Ba4ZrTi3O12 (I4mm), electron carriers
functional: HSE06 with spin–orbit coupling
thermoelectric power at 900 K and a carrier density of 1e+18 cm⁻³: -686 μV K⁻¹
thermoelectric power at 900 K and a carrier density of 1e+19 cm⁻³: -488 μV K⁻¹
thermoelectric power at 900 K and a carrier density of 1e+20 cm⁻³: -297 μV K⁻¹
thermoelectric power at 900 K and a carrier density of 1e+21 cm⁻³: -146 μV K⁻¹

SrNi(SO4)2 (R-3), temp. 300 K
functional: r2SCAN+U
lattice thermal conductivity along the a axis: 2.8 W/(m K)
lattice contribution to the b-axis thermal conductivity: 2.8 W/(m K)
lattice thermal conductivity along [001]: 1.9 W/(m K)